## tetragonal BTO in P4mm, gadolinium-for-barium substitution
r²SCAN with HSE06 band edges results
remark: the perfect host is probably unstable at 0 K; a further charge may be stable; this method missed its lab check
highest stable charge q: 1 e
minimum stable charge q_min: 0.00 e

## tetragonal iron disilicide (FeSi2) in P4/mmm, random vacancies on the Si sublattice, 9% Si-site defects, equivalent to 6.2 in every 100 lattice sites, spins initialized ferromagnetically
LDA on PBEsol geometries results
remark: not fully relaxed
average magnitude of the atomic magnetic moments: 0.01 Bohr magnetons
maximum absolute atomic magnetic moment: 0.99 Bohr magnetons

## germanium (100) surface (2×1) whose dimers each carry one hydrogen atom and one OH group, with all the groups on the same side of the row, surface Ge atom (bonded to O and 2 Ge, and to O of the adsorbate; 1.6 Å below the adsorbate-free surface's top heavy atom) beside reacted N2O (split into N2 (with no bond to the surface) and O (on Ge)), coverage 0.78 × 10¹⁴ cm⁻²
r²SCAN+rVV10 results
remark: other products may be lower
internuclear distance of the germanium-oxygen bond: 1.78 Å
bond distance R(Ge–Ge): 2.44 Å
length of the Ge-O bond to the adsorbed species: 1.79 Å

## an extra Mg atom in amorphous Ir45Ta55, relaxed from the largest voids, mean over sites
RPBE on r²SCAN geometries results
remark: the same calculation in r2SCAN missed its lab check; a learned potential made the glass; single hops understate the barrier to diffusion
lowest single-hop migration barrier: 1.52 eV

## aqueous-phase scission of the scandium–oxygen bond in ScCl2(H2O)-OSc(OH)2(H2O) (a molecular model for Sc2O3) by the HF2⁻ ion, extra explicit H2O: 3, etchant: 1 mol/L, path: alternative to lowest found, mechanism: metal binds incoming group first
r²SCAN-D4/SMD//B3LYP-D4 results
remark: this method missed its lab check; the metal has fewer neighbors than in many solids, so may react far more easily than its film; the metal may hold too few waters; ωB97M-V's barriers on metals are below measured ones; forms with a further bridge, which can be much lower, were left out
activation free energy at 25 °C (largest rise from the reactants or any earlier minimum): 47.1 kJ mol⁻¹

## amorphous In-Ga-O with In:Ga = 1:2, O atom (bonded to 3 Ga; 3.66 Å from the defect) (the lower in shift of 2 such) at interstitial H (charge -1; as a hydroxyl; nearest metals Ga at 2.4 Å, Ga at 2.4 Å, Ga at 2.5 Å, Ga at 2.7 Å and In at 2.9 Å)
r2SCAN results
remark: not checked against measurements; a learned potential made the glass; metals trap two of the electrons, and in HSE06 such forms are almost never as stable as charge +1; includes a lasting rearrangement of the glass; without the cell's charged background, about 0.2 eV higher per unit of positive charge; with the core hole its sign may differ
initial-state O 1s core-level shift (CLS) from the mean O binding energy in the defect-free film: 0.09 eV
initial-state ΔBE(O 1s) vs. the same atom without the defect: -0.04 eV

## freestanding (100)-oriented rutile SnO2 (P42/mnm) film 6 cation layers thick, 3 adsorbed HF per face in a 2×1 cell (30 Å²)
r²SCAN+rVV10 results
remark: not checked against measurements
mean net Bader charge of OH bridging 2 cations at the surface: -0.60 e

## hexagonal ruthenium metal (Ru) in P6_3/mmc, freestanding 2.99 nm thick membrane with (0001) surface orientation, made, 14-atomic-layer slab, ordered F adsorption on the top side at a coverage of 7.9 × 10¹⁴ atoms/cm², conduction along [1-100] at 300 K
PBEsol on rescaled r²SCAN geometries results
remark: not checked against measurements
width-normalized ballistic conductance: 53.5 G₀/nm
ballistic conductance normalised to cross-sectional area: 1.40 ×10¹⁵ S/m²
ballistic conductance per unit area relative to bulk: 0.985
σ/σ_bulk in the constant relaxation time approximation with τ = τ_bulk: 0.819
G_bal/G_bal,clean along the same crystal direction: 0.944

## cubic boron arsenide (BAs) in F-43m, Be interstitial at the B-core 30° Shockley partial dislocation, Burgers vector 1/6⟨112⟩, line along ⟨110⟩, glide plane (111), core structure: glide set, with its core atoms paired along the line, one defect per 13.5 Å of line
HSE06 on r²SCAN geometries results
remark: not checked against measurements
stable q (core site, EF − EV = Eg/2): 0.00 e
thermodynamically stable defect charge state in bulk, midgap Fermi level: 2 e
bulk defect level (+2/+1) above Ev: 1.26 eV
bulk defect level (+1/0) above Ev: 1.63 eV

## S at the coincidence interface of Cu(111) with two sheets of 2H-MoS2, substituting at the most open Cu lattice site, areal density one solute per 1.04 nm², 19:12 cell matching, rotation angle 6.6°, MoS2 in-plane strains of -0.2% and -0.2%
r²SCAN+rVV10 results
remark: not checked against measurements; an idealized interface, with no sites tried inside the MoS2
segregation energy ΔE_seg from a bulk Cu substitutional site (negative if bound): -1.03 eV

## baddeleyite-type hafnia, pair made of copper at an interstitial site and a zirconium-for-hafnium substitution, charge 0, spin 1/2, about C1 symmetry, nucleus: Cu with 3 O at 1.95 to 2.19 Å, 1 Zr at 2.55 Å and 3 Hf at 2.63 to 2.74 Å, part of the defect, 2.55 Å from the atom with the most spin
DD-PBE0 on HSE06 geometries results
remark: not checked against measurements; this charge is never the stable one
CQ(⁶³Cu): -42.3 MHz

## OH/H-terminated GaN(10-10) (one OH on each top-layer Ga, one H on each top-layer N), C atom (in C3H9Si; bonded to 3 H and Si; one of 3 alike) of reacted SiMe3Cl (split into C3H10OSi (with OH from the slab, with no bond to the surface) and Cl (on Ga)), coverage 1.01 × 10¹⁴ cm⁻²
r²SCAN ΔSCF on r²SCAN+rVV10 geometries results
remark: not checked against measurements; other products may be lower
C 1s binding energy minus that of C bonded to 3 H and one Si in Si(CH3)3Cl gas: -1.37 eV
initial-state component of the C 1s core-level shift (CLS) with respect to C bonded to 3 H and Si in the free SiMe3Cl molecule: -0.44 eV
screening part of the carbon 1s chemical shift, ref. C bound to 3 H and Si in gaseous TMCS: -0.93 eV

## amorphous In-Ga-Zn oxide (In:Ga:Zn = 2:1:1), In atom (with a share of the trapped electrons; neighbours O at 2.17, 2.20, 2.22, 2.24 and 2.32 Å; nearest metal In at 2.78 Å; 3.2 Å from the defect) at interstitial H (charge -1; as a hydroxyl; nearest metals In at 2.4 Å, Ga at 2.5 Å, In at 2.8 Å, In at 2.8 Å and In at 3.2 Å)
r²SCAN ΔSCF results
remark: not checked against measurements; a learned potential made the glass; it may ionize in a larger cell; metals trap two of the electrons, and in HSE06 such forms are almost never as stable as charge +1; includes a lasting rearrangement of the glass; without the cell's charged background, about 0.2 eV higher per unit of positive charge
In 3d XPS binding energy shift vs. the mean over In atoms in the defect-free film: -0.76 eV

## SiH3CH3* dissociation into SiH2CH3* and H* on Si-terminated NbSi2(10-12) with 16.3 preadsorbed F atoms per nm², slab cell with a surface area of 1.53 nm²
optB88-vdW//rev-vdW-DF2 results
remark: the same calculation in rev-vdW-DF2 missed its lab check on clean surfaces' barriers; the layer has a lower arrangement that the search missed; the surface itself rearranges; the layer rearranges into a higher form than its reference, and a lower one may exist; may include a further rebuilding of the surface; it binds differently on the clean surface
ΔETS relative to the clean surface (gas-phase reference for both): 1.90 eV

## α-AlF3(01-12), six-coordinated site, reaction Al* + 3 F* + 3 HCOOH(g) → Al vacancy + Al(HCOO)3(g) + 3 HF(g) at a top Al atom (originally bonded to 6 F), 1.92 nm² slab cell
HSE06-D3(BJ)//r²SCAN+rVV10 results
remark: r2SCAN+rVV10 missed its lab check on which materials etch
ΔE_rxn per atom removed (overall reaction): 5.15 eV

## SiOₓ glass (x = 1.5, simulated as Si44O66), reaction Si-O + H2 → Si-H + H-O of one molecule with one Si-O bond, attack on Si bonded to 3 O and 1 Si at one representative 1.63 Å bond, leaving O bonded to 2 Si, 146° bond angle at that O
rev-vdW-DF2 on r²SCAN+rVV10 geometries results
remark: barely checked against measurements; the glass is a bond-switching model; probably about 0.2 eV too low, to judge by coupled cluster on molecules
reaction barrier measured from the free molecule and the empty glass: 2.72 eV
reaction barrier measured from the molecule's most stable state beside the bond: 2.80 eV

## hexagonal Ta5N6 in P6_3/mcm, bismuth-for-nitrogen substitution
r2SCAN results
net Bader charge of bismuth: 0.51 e
magnetic moment on the Bi atom: 0 Bohr magnetons
V_rel: 16.5 Å^3
nearest Bi–N separation: 2.41 Å
nearest Bi–Ta separation: 2.73 Å

## hexagonal molybdenum monocarbide (MoC) in P-6m2, F at a vacancy trap on the C sublattice, F with 6 Mo and 8 C neighbors, incl. vacancy formation, μ_F from HF with H2 released, μ_C from pure C
r²SCAN+rVV10 on rescaled r²SCAN geometries results
remark: not checked against measurements
E_sol (no ZPE): 2.00 eV
solution energy E_sol with r²SCAN ZPE: 1.95 eV

## 4H-silicon carbide, pair made of a fluorine-for-carbon substitution and an aluminum-for-silicon substitution, lowest-energy configuration for each charge state
r2SCAN results
remark: not checked against measurements
Ω_rel at q = 0: 7.3 Å^3
formation energy sensitivity to equibiaxial tensile strain in the (001) plane for the defect with charge 0, ∂E_form/∂ε: -82 meV/%
lowest slope of formation energy vs. tensile strain among defect orientations, uniaxial stress along [100], charge 0: -77 meV/%
strain sensitivity of the defect formation energy under [100] uniaxial tensile stress, signed maximum over orientations (q = 0): 56 meV/%

## amorphous In-Ga-O with In:Ga = 3:1, In atom (bonded to 6 O; 3.07 Å from the defect) at an O vacancy holding two H (charge +2; as one H on metal and a hydroxyl; the missing O was bonded to 3 In and 1 Ga; nearest metals In at 2.1 Å, Ga at 2.2 Å, In at 2.2 Å, In at 2.5 Å and In at 3.4 Å)
r2SCAN results
remark: not checked against measurements; a learned potential made the glass; without the cell's charged background, about 0.2 eV higher per unit of positive charge; with the core hole its sign may differ
initial-state In 1s core-level shift (CLS) from the mean In binding energy in the defect-free film: 0.07 eV
initial-state ΔBE(In 1s) vs. the same atom without the defect: 0.03 eV

## cubic molybdenum (Mo) in Im-3m, randomly distributed substitutional Sn on Mo sites, defect-to-lattice-site ratio 12.0:100
PBEsol results
typical nearest-neighbor distance d(Sn–Sn): 3.07 Å
typical nearest-neighbor distance from Sn to Mo: 2.74 Å
typical nearest-neighbor distance d(Mo–Mo): 2.64 Å

## F-43m InSb host with tin incorporated at 3.12% of the indium lattice positions (4.5×10²⁰ cm⁻³), regular array of uncharged dopant atoms, r2SCAN+rVV10-optimized cell of the undoped host, spin-orbit effects omitted
TASK on r²SCAN geometries results
remark: not checked against measurements; the Fermi level is uncertain; the sampled k-points may miss some valleys
Fermi level position with respect to the conduction band edge (EF − Ec): 1.019 eV

## wurtzite AlN in P63mc, K on Al's site, net spin 0 μB at charge +2 and 1 μB at charge +1
r2SCAN results
remark: the spin is unsure; may be a broken-symmetry spin state; such energies were too low in their lab check
Eem for electron capture at q = +2 (vertical, if radiative): 4.28 eV
E_opt (vertical), hole photoionization to the valence band from charge +2: 0.63 eV

## bare MgO(100), surface O atom (bonded to H and 5 Mg; donating 2 H bonds to O; level with the adsorbate-free surface's top heavy atom) beside reacted hexafluoroacetylacetone (enol) (split into C5HF6O2 (on Mg) and H (on O)), coverage 0.71 per nm²
r²SCAN on r²SCAN+rVV10 geometries results
remark: other products may be lower
Bader charge on O in the ground state: -1.56 e
q_Bader(O) with the core hole (hole charge included): -0.96 e